Calculated properties

At the DFT (PBEsol) level, Ti4TaAl5 in No. 10 shows a N(E) within ~0.2 eV of EF of 0.811 states/eV per atom, an arithmetic mean of the Voigt and Reuss shear moduli of 73.84 GPa, an E_VRH of 186.2 GPa, a VRH Poisson's ratio of 0.261, a polycrystalline longitudinal sound velocity of 6.558 km/s and a transverse sound velocity vt of the polycrystalline aggregate of 3.731 km/s.
According to HSE06 hybrid DFT, a sheet of GeSbTe3 has a N(E) within ~0.4 eV of EF of 0.412 states/eV per atom.
According to r2SCAN meta-GGA, the (110) surface of Zr2Co2Sn in Cmmm (11.2 Å film) has a calculated bandgap energy of 0.00 eV.
According to DFT-LDA, a sheet of Nb2AgF12 has a work function φ of 8.63 eV.
At the r2SCAN meta-GGA level, a neutral In-on-Ni antisite (site 2 of 2) in Ni6InSb in P-6m2 (24-atom cell) shows a N(E) within ~0.4 eV of EF of 0.700 states/eV per atom.
At the HSE06 hybrid DFT level, a (101) film of Ti3RuZn2 (about 9 Å thick ({310} on the underlying cubic axes), with Zr for the outermost Ti) (remark: doubtful) shows a maximum spin magnetic moment on a single atom of 1.218 μ_B.
At the DFT (PBEsol) level, VGa2Al8 in No. 2 (remark: without LO-TO splitting) shows a highest optical phonon frequency at Γ of 334 cm-1.
According to r2SCAN meta-GGA, Pb at the Al position in SrScPd2Al in No. 119 (1 in 5) has a N(E) within ~0.4 eV of EF of 0.678 states/eV per atom.